Simulation summary

clean ruthenium (0001) surface, reaction [C4H7O]* + HfI4 → I* + [C4H7O]HfI3* at a full inhibitor layer of butanal (bound by butanal → C4H7O* + ½ H2; 3.8 per nm²), lateral cell area 1.57 nm², under 10 Pa of gas by transition-state theory on rev-vdW-DF2//r²SCAN+rVV10 (remark: not checked against measurements; from a constrained structure, not a true saddle; the product can fall back, so it assumes a further step that takes 1 s; the top may be a constrained point on the way into the layer; with estimated vibrations) → log10(r_net / s⁻¹) per site at 150 °C, competing reactions neglected -0.8, log10(r_net / s⁻¹) per site at 250 °C, competing reactions neglected -1.3, log10(r_net / s⁻¹) per site at 350 °C, competing reactions neglected -3.1
COH* dissociation to CO* + H* on Si-terminated IrSi(011) (cell axes ordered b < a < c) by rev-vdW-DF2 → O–H distance in the transition state, breaking bond 1.24 Å, transition-state imaginary-mode wavenumber with immobile slab atoms, sign dropped 1231 cm⁻¹, Q_ads^TS (Bader, net) -0.62 e, ΔZPE‡ (forward) -0.18 eV
non-crystalline Al2O3 with 7.2 surface OH groups per square nanometer, reaction BuCCH → C6H9* + H* (by C-H scission; BuCCH = 1-hexyne), 1.11 nm² supercell by r²SCAN+rVV10 (remark: one patch of a glass that a learned potential made; the slab has a lower form) → Bader charge of the reacting Al atom at the transition state 2.59 e, Bader charge of the reacting O atom at the transition state -1.58 e, Bader charge of the reacting C atom at the transition state -0.22 e, Bader charge of the reacting H atom at the transition state 0.51 e
additional zinc atom in the amorphous TaC matrix, starting positions at the largest voids, after relaxation, mean over sites by RPBE on r²SCAN geometries (remark: not checked against measurements; a learned potential made the glass; the glass settled further at some sites) → solution energy referenced to bulk Zn 0.38 eV
rutile-type TiO2(110) slab with 0.9 HF per nm² adsorbed on its originally bare surface, 1.15 nm² surface cell by r²SCAN+rVV10 (remark: sensitive to the slab's thickness) → valence band maximum of the slab's upper half relative to vacuum -7.92 eV, LUMO energy of the top half of the slab with respect to the vacuum level -5.24 eV
MgCl2(s) in R-3m, etch reaction MgCl2(s) + 2 NMe3(g) → MgCl2(NMe3)2(g) by r²SCAN+rVV10 → ΔE_rxn per atom removed (overall reaction) 0.02 eV
gas-phase reaction BF2(OH) → BF(OH) + F by PBE0-D3(BJ) (remark: not checked against measurements) → BDE at 298 K 685.7 kJ mol⁻¹, reaction entropy at a temperature of 298 K and a pressure of 1 bar 142 J/(mol K)
NH2- and NH-covered beta-phase Si3N4(0001) (6.0 and 6.0 per nm², respectively), Xe atom (no bond to the surface) of reacted XeF2 (split into Xe (with no bond to the surface), F (with no bond to the surface) and F (on Si)), θ = 0.67 nm⁻² by r²SCAN on r²SCAN+rVV10 geometries (remark: other products may be lower) → ground-state partial charge on Xe from Bader analysis 0.01 e, atoms-in-molecules (AIM) charge on Xe with the core vacancy present and its charge counted 0.96 e, extra electrons in the adsorbate's Bader volumes with the core hole relative to the ground state (overestimate of charge transfer) 0.06
gaseous methoxo(methyl)bis(methylcyclopentadienyl)hafnium (Hf(MeCp)2Me(OMe)), C atom (bonded to 3 C and Hf; one of 2 alike), molecule in isolation by r²SCAN ΔSCF on r²SCAN+rVV10 geometries (remark: its lab check passed, but lacked some of these elements) → C 1s binding energy (referenced to the vacuum level, calibrated to one measured line) 289.98 eV, ΔBE(C 1s) vs. gas-phase CH4 (reference C bonded to 4 H) -0.86 eV, C 1s BE shift, initial-state part (reference: C bonded to 4 H in gas-phase CH4) 0.90 eV, screening contribution to the C 1s binding energy shift with respect to C bound to 4 H atoms in gaseous CH4 -1.76 eV
gas-phase dissociation Ta(SiCl3)Cl4⁻ (rearranged) → TaCl4⁻ + SiCl3 by ωB97M-V//ωB97X-D3(BJ) (remark: not checked against measurements; a ground state's spin is unsure) → fragmentation energy at 0 K 3.07 eV
a-InGaZnO (In:Ga:Zn = 2:1:1), O atom (bonded to 2 In and 2 Zn; 2.94 Å from the defect) at an O vacancy holding two H (charge +2; as one H on metal and a hydroxyl; the missing O was bonded to 2 In and 2 Zn; nearest metals Zn at 1.9 Å, In at 2.2 Å, In at 2.2 Å, Zn at 2.6 Å and Zn at 3.5 Å) by LAK on r²SCAN geometries (remark: such values missed their lab check; a learned potential made the glass) → ¹⁷O quadrupole coupling constant (C_Q) -2.10 MHz
amorphous InGaZnO4 cooled from the melt at 3 K/ps, Ga atom (neighbours O at 1.81, 1.83 and 1.89 Å; H at 1.65 Å; nearest metal Zn at 3.04 Å; 1.65 Å from the defect) at an O vacancy holding one H (charge +1; as H on metal; the missing O was bonded to 2 In and 1 Ga; nearest metals Ga at 1.9 Å, In at 2.0 Å, In at 2.4 Å, Ga at 3.3 Å and Zn at 3.4 Å) by r2SCAN meta-GGA (remark: such values missed their lab check; a learned potential made the glass) → nuclear quadrupole coupling constant C_Q of ⁷¹Ga -13.5 MHz, quadrupolar asymmetry parameter η_Q 0.48
solid [Al(acac)3] complex, crystalline molecular solid, P21/c symmetry, primitive-cell Z = 4 by rev-vdW-DF2 → average Al-O bond distance 1.897 Å, shortest intermolecular O···H distance 2.33 Å, smallest intermolecular H–H separation 2.15 Å, smallest intermolecular C–C separation 3.35 Å, shortest intermolecular Al···C distance 4.32 Å
Al2O3/GaN(0001) interface with a nearby nitrogen vacancy, 0.9 Å into the GaN from interface 2, the N face, (000-1), of GaN against Al2O3, at a site bonded to 1 Al + 3 Ga, Fermi level at the VBM of GaN, against N2 molecules by HSE06 hybrid DFT (remark: one site in one model; not checked against measurements) → defect formation energy E_f for q = +2 -0.61 eV, defect formation energy E_f for q = +1 0.13 eV, defect formation energy E_f for q = 0 3.56 eV, defect formation energy E_f for q = -1 7.42 eV
an O vacancy in amorphous Ga2O3, 180-atom sample no. 5 by r2SCAN meta-GGA (remark: a learned potential made the glass; not checked against measurements) → long-range diffusion barrier relative to the most stable site, q = +2 2.00 eV
aqueous cleavage of the Si-H bond of Si(OSiH3)2(SiH3)-H (a cluster model of silicon's native oxide) by F⁻, with 3 extra explicit water molecules and 1 M etchant, via an associative route by LC-ωPBE-D3(BJ)/SMD//B3LYP-D4 (remark: this method missed its lab check; the change with temperature is unreliable) → common logarithm of the transition-state theory (TST) rate per bond per second in 1 molar etchant at 80 °C -0.3
MoCl5 adsorbed on the hydroxylated (10-10) surface of wurtzite ZnO carrying 3.0 terminal OH, 3.0 bridging OH and 3.0 H2O per nm², molecular adsorption, coverage 0.75 nm⁻² by r²SCAN+rVV10 (remark: at best metastable, as a reacted form is lower in r2SCAN+rVV10; a bond of the surface opens) → E_def,surf 4.17 eV, adsorbate strain energy (distortion/interaction analysis) 1.97 eV, interaction energy of adsorbate and substrate frozen in their adsorbed geometries -9.04 eV, change in nonlocal dispersion energy on adsorption -0.59 eV, ΔZPVE upon adsorption 0.02 eV, highest harmonic wavenumber of the adsorbate 867 cm⁻¹
gaseous Ir(CO)(CNMe), name: carbonyl(methyl isocyanide)iridium by PBE0-D3(BJ)//ωB97X-D3(BJ) (remark: not checked against measurements; a ground state's spin is unsure; the ion may have a lower form) → adiabatic ionisation potential (AIP) 7.46 eV
product complex of the gas-phase protolysis Pt(acac)2 + HCl → Pt(acac)Cl + Hacac, singlet; Hacac: acetylacetone (enol), acac: acetylacetonate by ωB97M-V//ωB97X-D3(BJ) (remark: not checked against measurements) → enthalpy change from the free reactants at 298 K -57.3 kJ mol⁻¹
gaseous MoO(NEt2), name: (diethylamido)oxomolybdenum by ωB97M-V//ωB97X-D3(BJ) (remark: not checked against measurements) → IE_ad (rearranged cation structure) 6.64 eV
the reaction CHC(O)O* → CO2* + CH* on Rh(211) by harmonic transition-state theory on r²SCAN+rVV10//rev-vdW-DF2 (remark: the same calculation in rev-vdW-DF2 missed its lab check on barriers; the slab's lower magnetic state isn't used) → log10 of the rate constant of the forward reaction in s⁻¹ at 200 °C 6.3, log10 of the rate constant of the forward reaction in s⁻¹ at 300 °C 7.5, log10 of the rate constant of the forward reaction in s⁻¹ at 400 °C 8.4, base-10 logarithm of the per-site reverse rate constant in s⁻¹ at 300 °C and unit coverages -0.4
gas-phase reaction La(OEt)3 → La(OH)(OEt)2 + C2H4 by PBE0-D3(BJ) (remark: not checked against measurements) → enthalpy of activation, ΔH‡, at T = 298 K for one step 270.9 kJ mol⁻¹, activation entropy ΔS‡ at T = 298 K and p = 1 bar for a single step 8 J/(mol K)
Ti substituting for one Mo atom at a depth of 0.6 Å in Si-terminated Mo3Si(110) by RPBE on rescaled rev-vdW-DF2 geometries (remark: the same calculation in rev-vdW-DF2 missed its lab check on pure metals) → substitutional energy of Ti at the Mo site (μ_Ti and μ_Mo from the pure solids) -1.02 eV, solute segregation energy (zero at the corresponding site 4.1 Å deep, negative where this site is more stable) -0.27 eV
gaseous SiH3(OMe), name: methoxysilane by ωB97X-D3(BJ) → widest H–Si–O angle 111 deg